[HSE06 on r²SCAN geometries] amorphous indium zinc oxide with an atomic In:Zn ratio of 1:2, Zn atom (neighbours O at 1.98, 2.01 and 2.02 Å; H at 1.63 Å; nearest metal Zn at 2.68 Å; 1.63 Å from the defect) at an O vacancy holding one H (charge +1; as H on metal; the missing O was bonded to 3 Zn; nearest metals Zn at 1.7 Å, Zn at 1.8 Å, Zn at 2.7 Å, Zn at 2.9 Å and Zn at 3.2 Å) (remark: such values missed their lab check; a learned potential made the glass): ⁶⁷Zn quadrupole coupling constant (C_Q) = 27.3 MHz, EFG tensor asymmetry = 0.34
[DFT (r2SCAN)] amorphous gallium zinc oxide with an atomic Ga:Zn ratio of 1:2, Zn atom (bonded to 4 O; 3.84 Å from the defect) at an O vacancy holding two H (charge 0; as two H on metals; the missing O was bonded to 1 Ga and 3 Zn; nearest metals Ga at 1.7 Å, Zn at 2.2 Å, Zn at 2.4 Å, Zn at 2.5 Å and Zn at 3.3 Å) (remark: such values missed their lab check; a learned potential made the glass; includes a lasting rearrangement of the glass): ⁶⁷Zn quadrupole coupling constant (C_Q) = 22.3 MHz, EFG tensor asymmetry = 0.24
[DFT (r2SCAN)] amorphous indium zinc oxide with an atomic In:Zn ratio of 1:5, Zn atom (bonded to 4 O; 3.86 Å from the defect) at interstitial H (charge -1; as a hydroxyl; nearest metals Zn at 2.4 Å, Zn at 2.4 Å, Zn at 2.5 Å, Zn at 2.6 Å and Zn at 2.6 Å) (remark: such values missed their lab check; a learned potential made the glass; it may ionize in a larger cell; metals trap two of the electrons, and in HSE06 such forms are almost never as stable as charge +1; includes a lasting rearrangement of the glass): ⁶⁷Zn quadrupole coupling constant (C_Q) = -16.2 MHz, EFG tensor asymmetry = 0.85
[DFT (r2SCAN)] amorphous multicomponent oxide with In, Ga and Zn cations in a mole ratio of 1:1:4, Zn atom (bonded to 5 O; 2.59 Å from the defect) at an O vacancy holding two H (charge +2; as one H on metal and a hydroxyl; the missing O was bonded to 2 In and 2 Zn; nearest metals In at 1.9 Å, Zn at 2.1 Å, Zn at 2.2 Å, Ga at 3.1 Å and In at 3.2 Å) (remark: such values missed their lab check; a learned potential made the glass): ⁶⁷Zn quadrupole coupling constant (C_Q) = 17.6 MHz, EFG tensor asymmetry = 0.54
[HSE06 on r²SCAN geometries] amorphous multicomponent oxide with In, Ga and Zn cations in a mole ratio of 5:1:3, Zn atom (bonded to 5 O; 3.70 Å from the defect) at interstitial H (charge +1; as a hydroxyl; nearest metals In at 2.5 Å, Ga at 2.5 Å, Zn at 2.9 Å, In at 2.9 Å and In at 3.1 Å) (remark: such values missed their lab check; a learned potential made the glass; includes a lasting rearrangement of the glass): ⁶⁷Zn quadrupole coupling constant (C_Q) = 10.8 MHz
[HSE06 on r²SCAN geometries] amorphous multicomponent oxide with In, Ga and Zn cations in a mole ratio of 2:1:2, Zn atom (bonded to 4 O; to 5 O without the defect; 2.80 Å from the defect) at an O vacancy (charge +2; the missing O was bonded to 2 In and 1 Zn; nearest metals In at 1.7 Å, In at 2.4 Å, Zn at 2.8 Å, Ga at 3.1 Å and Zn at 3.5 Å) (remark: such values missed their lab check; a learned potential made the glass): ⁶⁷Zn quadrupole coupling constant (C_Q) = 11.6 MHz
[r²SCAN with semicore states] amorphous indium zinc oxide with an atomic In:Zn ratio of 1:3, Zn atom (bonded to 4 O at 1.91 to 2.04 Å), pristine structure from quench run 6 (remark: such values missed their lab check; a learned potential made the glass): ⁶⁷Zn quadrupole coupling constant (C_Q) = -10.9 MHz
[LAK on r²SCAN geometries] amorphous gallium zinc oxide with an atomic Ga:Zn ratio of 1:5, Zn atom (bonded to 4 O; 3.94 Å from the defect) at an O vacancy with one H 2.8 Å away (charge -1; as H on metal; the missing O was bonded to 1 Ga and 2 Zn; the metals nearest to the vacant site are Zn at 1.5 Å, Ga at 1.6 Å, Zn at 1.9 Å, Zn at 3.2 Å and Zn at 3.5 Å) (remark: such values missed their lab check; a learned potential made the glass; metals trap two of the electrons, and in HSE06 such forms are almost never as stable as charge +1; the sign means little, as η is near 1): ⁶⁷Zn quadrupole coupling constant (C_Q) = 21.4 MHz
[r²SCAN with semicore states] amorphous In-Ga-Zn oxide (In:Ga:Zn = 1:3:6), Zn atom (bonded to 4 O at 1.90 to 2.04 Å), defect-free, quenched sample 7 (remark: such values missed their lab check; a learned potential made the glass): ⁶⁷Zn quadrupole coupling constant (C_Q) = 19.8 MHz
[r²SCAN with semicore states] amorphous multicomponent oxide with In, Ga and Zn cations in a mole ratio of 2:1:3, Zn atom (bonded to 4 O at 1.96 to 2.07 Å), pristine structure from quench run 3 (remark: such values missed their lab check; a learned potential made the glass): ⁶⁷Zn quadrupole coupling constant (C_Q) = 19.4 MHz
[DFT (r2SCAN)] amorphous multicomponent oxide with In, Ga and Zn cations in a mole ratio of 3:2:1, Zn atom (neighbours O at 1.85, 1.92 and 1.94 Å; nearest metal Ga at 2.90 Å; 2.46 Å from the defect) at an O vacancy (charge +2; the missing O was bonded to 3 In and 1 Zn; nearest metals In at 2.3 Å, In at 2.3 Å, Zn at 2.5 Å, In at 2.5 Å and Ga at 3.4 Å) (remark: such values missed their lab check; a learned potential made the glass; includes a lasting rearrangement of the glass): ⁶⁷Zn quadrupole coupling constant (C_Q) = 48.1 MHz, EFG tensor asymmetry = 0.36
[r²SCAN with semicore states] amorphous indium zinc oxide with an atomic In:Zn ratio of 5:1, Zn atom (bonded to 4 O at 1.92 to 2.19 Å), pristine structure from quench run 4 (remark: such values missed their lab check; a learned potential made the glass): ⁶⁷Zn quadrupole coupling constant (C_Q) = 42.4 MHz
[HSE06 on r²SCAN geometries] amorphous multicomponent oxide with In, Ga and Zn cations in a mole ratio of 1:2:1, Zn atom (with a share of the trapped electrons; neighbours O at 1.94, 2.09 and 2.33 Å; nearest metal Ga at 2.49 Å; 1.63 Å from the defect) at an O vacancy (charge 0; the missing O was bonded to 2 Ga and 1 Zn; nearest metals Zn at 1.6 Å, Ga at 1.7 Å, Ga at 2.3 Å, Ga at 2.8 Å and Zn at 3.7 Å) (remark: such values missed their lab check; a learned potential made the glass; the sign means little, as η is near 1): ⁶⁷Zn quadrupole coupling constant (C_Q) = -29.7 MHz, EFG tensor asymmetry = 0.89
[r²SCAN with semicore states] amorphous indium zinc oxide with an atomic In:Zn ratio of 1:1, Zn atom (bonded to 4 O at 1.95 to 2.00 Å) (the lower in coupling of 2 such), pristine structure from quench run 7 (remark: such values missed their lab check; a learned potential made the glass): ⁶⁷Zn quadrupole coupling constant (C_Q) = -9.8 MHz
[DFT (r2SCAN)] amorphous gallium zinc oxide with an atomic Ga:Zn ratio of 2:1, Zn atom (bonded to 4 O; 3.13 Å from the defect) at interstitial H (charge -1; as a hydroxyl; nearest metals Ga at 2.4 Å, Ga at 2.6 Å, Ga at 2.9 Å, Zn at 3.0 Å and Ga at 3.1 Å) (remark: such values missed their lab check; a learned potential made the glass; metals trap two of the electrons): ⁶⁷Zn quadrupole coupling constant (C_Q) = 35.8 MHz, EFG tensor asymmetry = 0.25
[HSE06 on r²SCAN geometries] amorphous gallium zinc oxide with an atomic Ga:Zn ratio of 1:1, Zn atom (bonded to 4 O; 3.26 Å from the defect) at an O vacancy with one H 2.4 Å away (charge -1; as H on metal; the missing O was bonded to 1 Ga and 2 Zn; the metals nearest to the vacant site are Ga at 1.4 Å, Zn at 1.6 Å, Zn at 1.7 Å, Ga at 3.3 Å and Ga at 3.4 Å) (remark: such values missed their lab check; a learned potential made the glass; metals trap two of the electrons): ⁶⁷Zn quadrupole coupling constant (C_Q) = 36.3 MHz